Q: What does LC-ωPBE-D3(BJ)/SMD//B3LYP-D4 give for the aqueous cleavage of the Si-O bond of Si(OSiH3)2(CH3)-OSiH3 (a cluster model of a low-k organosilicate) by H3PO4 (3 further explicit waters, etchant at 1 mol/L, associative path) (remark: this method missed its lab check)?
A: The free energy of the pre-reaction complex with respect to the isolated reactants at 25 °C is 26.6 kJ/mol, the relative Gibbs energy of the intermediate adduct (25 °C, separated reactants taken as zero) is 86.3 kJ/mol, the ΔG(TS2, Si–O cleavage + H transfer) vs. separated reactants at 25 °C is 83.6 kJ/mol and the G_rel of the product complex (25 °C, reference: infinitely separated reactants) is 19.8 kJ/mol.

Task: estimate the ωB97M-V/SMD//B3LYP-D4 result for the aqueous oxidation of the Si-H bond of SiH-H on an edge of a ten-atom cage cut from silicon and capped with H, as on a (100) face (a cluster model of silicon) by peracetic acid (explicit solvation by 3 extra waters, 1 molar etchant, oxidation in more than one elementary step) (remark: this method missed its lab check).
Answer: free energy of the pre-reaction complex with respect to the isolated reactants at 25 °C 20.4 kJ/mol, relative Gibbs energy of the intermediate adduct (25 °C, separated reactants taken as zero) 91.5 kJ/mol, TS2 free energy relative to the sum of the isolated reactants (H-O forms as Si-H and O-O break with H transfer, T = 25 °C) 134.5 kJ/mol and G_rel of the product complex (25 °C, reference: infinitely separated reactants) -391.9 kJ/mol

Task: estimate the r2SCAN-D4/SMD//B3LYP-D4 result for the aqueous cleavage of the Zn-O bond of Zn(OH)(H2O)2-OZn(OH)(H2O)2 (a cluster model of an oxide of In, Ga, Zn or Sn, such as IGZO or ITO) by water (helped by NH3) (with 3 extra water molecules treated explicitly, 1 mol L⁻¹ etchant, via hydrolysis) (remark: this method missed its lab check; includes the metal's uptake of water; the metal may hold too few waters; forms with a further bridge, which can be much lower, were left out).
Answer: free energy of the pre-reaction complex with respect to the isolated reactants at 25 °C -25.3 kJ/mol, ΔG‡ (Zn–O cleavage, 25 °C, vs. separated reactants) 11.3 kJ/mol and G_rel of the product complex (25 °C, reference: infinitely separated reactants) -9.6 kJ/mol

Q: What does PBE0-D3(BJ)/SMD//B3LYP-D4 give for HF-induced splitting of GeCl2(OH)-OGeH3 (GeO2 model cluster) at its Ge–O bond under aqueous conditions (microsolvated by 3 extra waters, 1 mol/L etchant, associative route) (remark: this method missed its lab check)?
A: The free energy of the pre-reaction complex with respect to the isolated reactants at 25 °C is 14.7 kJ/mol, the G_rel of the 1st TS (Ge–F formation with 2-fold H transfer, 25 °C, separated reactants as reference) is 35.1 kJ/mol, the relative Gibbs energy of intermediate 1 (adduct, 25 °C, separated reactants = 0) is 19.0 kJ/mol, the G_rel of the 2nd TS (H transfer, 25 °C, reference: reactants at infinite separation) is 22.3 kJ/mol, the ΔG of the second intermediate vs. separated reactants (adduct, 25 °C) is 24.2 kJ/mol and the G_rel of the product complex (25 °C, reference: infinitely separated reactants) is 18.4 kJ/mol.

Q: What does PBE0-D3(BJ)/SMD//B3LYP-D4 give for the aqueous oxidation of the Ge-Sn bond of Ge(OH)3-SnH3 (a cluster model of GeSn) by H2O2 (3 further explicit waters, etchant at 1 mol/L, multistep oxidation) (remark: this method missed its lab check)?
A: The free energy of the pre-reaction complex with respect to the isolated reactants at 25 °C is 17.6 kJ/mol, the G_rel of the 1st TS (Ge–O formation with 3-fold H transfer, 25 °C, separated reactants as reference) is 86.9 kJ/mol, the relative Gibbs energy of the intermediate adduct (25 °C, separated reactants taken as zero) is 48.5 kJ/mol, the Gibbs energy of the second transition state relative to the separated reactants (Sn-O forms, Ge-Sn breaks, O-O breaks and 2 H transfers, 25 °C) is 105.7 kJ/mol and the G_rel of the product complex (25 °C, reference: infinitely separated reactants) is -330.1 kJ/mol.

Q: What does LC-ωPBE-D3(BJ)/SMD//B3LYP-D4 give for the aqueous cleavage of the Si-O bond of Si(OH)3-OAl(OH)3⁻ (a cluster model of a silicate of Al) by HF (microsolvated by 3 extra waters, 1 mol/L etchant, associative route) (remark: this method missed its lab check; includes the metal's uptake of water; the metal may hold too few waters; forms with a further bridge, which can be much lower, were left out)?
A: The free energy of the pre-reaction complex with respect to the isolated reactants at 25 °C is -1.0 kJ/mol, the free energy of the Si–F bond-forming transition state TS1 relative to the isolated reactants at 25 °C is 47.2 kJ/mol, the relative Gibbs energy of intermediate 1 (adduct, 25 °C, separated reactants = 0) is 41.9 kJ/mol, the G(TS2, 2 H transfers) − G(separated reactants) at 25 °C is 58.9 kJ/mol, the ΔG of the second intermediate vs. separated reactants (adduct, 25 °C) is 22.0 kJ/mol and the TS3 free energy vs. free reactants (Si-O bond rupture, 25 °C) is 30.1 kJ/mol.

Q: What does ωB97M-V/SMD//B3LYP-D4 give for the aqueous-phase reaction of H2F3⁻ with Si(SiH3)F2-SiH3 (Si cluster model) that breaks the Si-Si bond (microsolvated by 3 extra waters, 1 mol/L etchant, associative route) (remark: this method missed its lab check)?
A: The free energy of the pre-reaction complex with respect to the isolated reactants at 25 °C is 13.3 kJ/mol, the relative Gibbs energy of intermediate 1 (adduct, 25 °C, separated reactants = 0) is -4.9 kJ/mol, the G(INT2) − G(separated reactants) at 25 °C (bond broken, new group on the center) is 52.5 kJ/mol, the free energy of TS3 with respect to the isolated reactants at 25 °C for Si–F bond formation with 3 hydrogen transfers is 55.4 kJ/mol and the G_rel of the product complex (25 °C, reference: infinitely separated reactants) is -136.8 kJ/mol.

Task: estimate the ωB97M-V/SMD//B3LYP-D4 result for Si-N bond breaking in silicon nitride (modeled by the cluster Si(OH)3-NH2) by an aqueous HF/HOAc etchant (1 M pre-complexed etchant, +3 explicit H2O, associative route) (remark: this method missed its lab check).
Answer: free energy of the pre-reaction complex with respect to the isolated reactants at 25 °C -9.9 kJ/mol, free energy of the Si–F bond-forming transition state TS1 relative to the isolated reactants at 25 °C 1.8 kJ/mol, relative Gibbs energy of the intermediate adduct (25 °C, separated reactants taken as zero) -47.4 kJ/mol, G(TS2) − G(separated reactants) for the Si–N bond-breaking step at 25 °C -33.8 kJ/mol and G_rel of the product complex (25 °C, reference: infinitely separated reactants) -77.3 kJ/mol

Task: estimate the r2SCAN-D4/SMD//B3LYP-D4 result for the aqueous cleavage of the Si-Si bond of SiH-Si across the dimer of a nine-atom cage cut from Si(100) and capped with H (a cluster model of silicon) by HF (reactants plus 3 explicit H2O, etchant conc. 1 M, direct non-adduct route) (remark: this method missed its lab check).
Answer: free energy of the pre-reaction complex with respect to the isolated reactants at 25 °C 27.5 kJ/mol, G_rel of the intermediate after bond scission and attachment of a new group to the center (25 °C, reference: separated reactants) 86.7 kJ/mol and G_rel of the product complex (25 °C, reference: infinitely separated reactants) -29.5 kJ/mol

Task: estimate the r2SCAN-D4/SMD//B3LYP-D4 result for the aqueous cleavage of the Si-N bond of Si(OH)3-N(SiH3)2 (a cluster model of silicon nitride) by H2SO4 (3 further explicit waters, etchant at 1 mol/L, its parts already together, associative path) (remark: this method missed its lab check).
Answer: free energy of the pre-reaction complex with respect to the isolated reactants at 25 °C 7.7 kJ/mol, G_rel of the Si–O bond-forming, H-transfer transition state TS1 (25 °C, zero at separated reactants) 45.8 kJ/mol, relative Gibbs energy of the intermediate adduct (25 °C, separated reactants taken as zero) 26.8 kJ/mol, G(TS2) − G(separated reactants) for the Si–N bond-breaking step at 25 °C 34.0 kJ/mol and G_rel of the product complex (25 °C, reference: infinitely separated reactants) -5.6 kJ/mol

Task: estimate the PBE0-D3(BJ)/SMD//B3LYP-D4 result for the aqueous cleavage of the Si-N bond of SiF3-N(SiH3)2 (a cluster model of silicon nitride) by H2SO4 (3 further explicit waters, etchant at 1 mol/L, its parts already together, associative path) (remark: this method missed its lab check).
Answer: free energy of the pre-reaction complex with respect to the isolated reactants at 25 °C 36.1 kJ/mol, relative Gibbs energy of intermediate 1 (adduct, 25 °C, separated reactants = 0) 39.4 kJ/mol, G_rel of the 2nd TS (H transfer, 25 °C, reference: reactants at infinite separation) 48.4 kJ/mol, ΔG of the second intermediate vs. separated reactants (adduct, 25 °C) 39.3 kJ/mol, relative Gibbs energy of intermediate 3 (adduct, 25 °C, separated reactants = 0) 26.3 kJ/mol and Gibbs energy of the fourth transition state relative to the separated reactants (Si-O forms and H transfer, 25 °C) 51.7 kJ/mol

Task: estimate the LC-ωPBE-D3(BJ)/SMD//B3LYP-D4 result for the aqueous cleavage of the W-O bond of WO2(OH)-OWO2OH (a cluster model of WO3) by HO2⁻ (keeping its O-O bond) (3 further explicit waters, etchant at 1 mol/L, a path on which the metal first binds the new group) (remark: this method missed its lab check; includes the metal's uptake of water; the metal may hold too few waters; forms with a further bridge, which can be much lower, were left out).
Answer: free energy of the pre-reaction complex with respect to the isolated reactants at 25 °C -87.9 kJ/mol, free energy of intermediate 1 (bond not yet cleaved, new ligand other than water bound to the metal) at 25 °C with respect to the separated reactants -84.6 kJ/mol, second-intermediate free energy referenced to the free reactants (bond not yet broken, entering group other than water bonded to the metal, 25 °C) -81.4 kJ/mol and G_rel of the product complex (25 °C, reference: infinitely separated reactants) -57.7 kJ/mol

Task: estimate the r2SCAN-D4/SMD//B3LYP-D4 result for the breaking of the Si-Ge bond in a cluster model of SiGe, SiH(SiH3)2-GeH3, on reaction with F⁻ in the aqueous phase (microsolvated by 3 extra waters, 1 mol/L etchant, associative route) (remark: this method missed its lab check).
Answer: free energy of the pre-reaction complex with respect to the isolated reactants at 25 °C 32.8 kJ/mol, free energy of the Si–F bond-forming transition state TS1 relative to the isolated reactants at 25 °C 55.6 kJ/mol, relative Gibbs energy of intermediate 1 (adduct, 25 °C, separated reactants = 0) 50.7 kJ/mol, G(INT2) − G(separated reactants) at 25 °C (bond broken, new group on the center) 82.4 kJ/mol, Gibbs free energy of TS3 (Si–O bond formation with H transfer) relative to the separated reactants at 25 °C 89.3 kJ/mol and G_rel of the product complex (25 °C, reference: infinitely separated reactants) 8.5 kJ/mol

Q: What does ωB97M-V/SMD//B3LYP-D4 give for the aqueous cleavage of the Si-O bond of Si(OH)2-O in the ring Si(OH)2O(SiH2O)4 (a cluster model of SiO2) by HF with H3O⁺ (3 further explicit waters, etchant at 1 mol/L, its parts already together, associative path) (remark: this method missed its lab check)?
A: The free energy of the pre-reaction complex with respect to the isolated reactants at 25 °C is 23.3 kJ/mol, the G_rel of the Si–F bond-forming, H-transfer transition state TS1 (25 °C, zero at separated reactants) is 61.5 kJ/mol, the relative Gibbs energy of intermediate 1 (adduct, 25 °C, separated reactants = 0) is 41.4 kJ/mol, the G_rel of the 2nd TS (H transfer, 25 °C, reference: reactants at infinite separation) is 45.7 kJ/mol, the ΔG of the second intermediate vs. separated reactants (adduct, 25 °C) is 19.8 kJ/mol and the free energy at 25 °C of the third activated complex (2 hydrogen transfers) with the separated reactants taken as zero is 36.8 kJ/mol.

Task: estimate the DLPNO-CCSD(T)/CBS//B3LYP-D4 plus ωB97M-V/SMD solvation result for the oxidative attack of HO2⁻ on the Si–Si bond of the Si(OH)3–SiH3 cluster model of Si in water (explicit solvation by 3 extra waters, 1 molar etchant, oxidation in more than one elementary step) (remark: this method missed its lab check).
Answer: free energy of the pre-reaction complex with respect to the isolated reactants at 25 °C -9.4 kJ/mol, free energy of the Si–O bond-forming transition state TS1 relative to the isolated reactants at 25 °C 18.4 kJ/mol, relative Gibbs energy of the intermediate adduct (25 °C, separated reactants taken as zero) 0.8 kJ/mol, ΔG‡ of TS2 for Si–O formation with Si–Si cleavage, O–O cleavage and H transfer at 25 °C, measured from the separated reactants 13.3 kJ/mol and G_rel of the product complex (25 °C, reference: infinitely separated reactants) -569.0 kJ/mol

Task: estimate the PBE0-D3(BJ)/SMD//B3LYP-D4 result for HF2⁻-mediated cleavage of the Si-O bond of Si(OH)3-OH in water (microsolvated by 3 extra waters, 1 mol/L etchant, associative route) (remark: this method missed its lab check).
Answer: free energy of the pre-reaction complex with respect to the isolated reactants at 25 °C 2.7 kJ/mol, G_rel of the Si–F bond-forming, H-transfer transition state TS1 (25 °C, zero at separated reactants) 52.2 kJ/mol, relative Gibbs energy of intermediate 1 (adduct, 25 °C, separated reactants = 0) 30.0 kJ/mol, G(TS2, 2 H transfers) − G(separated reactants) at 25 °C 36.0 kJ/mol, ΔG of the second intermediate vs. separated reactants (adduct, 25 °C) 28.6 kJ/mol and TS3 free energy vs. free reactants (Si-O bond rupture, 25 °C) 33.6 kJ/mol